DFT results

compound, space group, system, functional, remark, result
RbLiO, P6₃/mmc, -, optB88-vdW, -, formation energy per atom -1.6 eV atom⁻¹
InBSb₂, R3m, -, PET-OMAD-S (machine-learned potential), -, mean atomic volume 25 Å^3/atom
AgSbTeSe, R3m, on the lattice of AuSbTeSe, r2SCAN meta-GGA, -, mean nearest-neighbour distance 2.884 Å; mean Ag-site bond distance (CN = 6) 2.898 Å
ThCdSe3, Cmcm, -, DFT (PBEsol), -, m_e* 0.20 mₑ
Cs3NbAl2Si3, P-62m, -, PET-OMat-S (machine-learned potential), -, formation energy per atom 0.3 eV atom⁻¹
WMoS₂Se₂, Pm, +3% uniaxial strain along [100], SevenNet-l3i5+D3(BJ) (machine-learned potential), -, strain energy 6.763 meV atom⁻¹; σ_uniaxial (tensile > 0) 3.966 GPa
lithium niobite (LiNbO₂), -, "+2% biaxial strain in the (11-20) plane, other dimensions held", DFT (PBEsol), -, mean nearest-neighbour distance 2.133 Å; shortest bond length from O to its first coordination sphere 2.133 Å; maximum distance from O to its first-shell neighbors 2.179 Å
GaAlN₂, Pmn2₁, -, DFT (PBE), -, mean atomic volume 11 Å^3/atom
cubic perovskite lead metastannate, -, -, DFT (PBE), without LO-TO splitting, highest phonon wavenumber at q = 0 (without LO–TO splitting) 607 1/cm
AlBN₂, P-6m2, -, PBE+D3(BJ), doubtful, lowest zone-center optical phonon frequency (negative if imaginary) -79.82 1/cm
PtAu, R-3m, -1.6% biaxial strain in the (0001) plane, DFT (PBEsol), -, a-axis length 2.772 Å; lattice parameter c 14.34 Å; mass per unit volume 20.47 g/cm^3; mean nearest-neighbour distance 2.772 Å; shortest bond length from Au to its first coordination sphere 2.772 Å; maximum distance from Au to its first-shell neighbors 2.876 Å
Zr₄TiN₅, R-3m, +0.5% biaxial strain in the (0001) plane, DFT (PBEsol), -, N(E) within ~0.2 eV of E_F 0.348 states/eV per atom; strain energy 0.794 meV atom⁻¹; mean in-plane stress σ_∥ (positive = tensile) 2.386 GPa
In₃Ga₂P₅, R3m, -1.5% biaxial strain in the (0001) plane, DFT-LDA, -, m_e* 0.07 mₑ
ErCr3B3C, Cmcm, -, DFT (PBE), -, a-axis length 2.967 Å; b 11.41 Å; lattice parameter c 9.458 Å
ZrSi₃O₈, P3, +1.6% uniaxial strain along [0001], rigid-ion Morse (force field), -, mean atomic volume 19 Å^3/atom
Ga₄PAsSb₂, Pm, -, DFT (PBE), -, lowest zone-center optical phonon frequency (negative if imaginary) 49.37 1/cm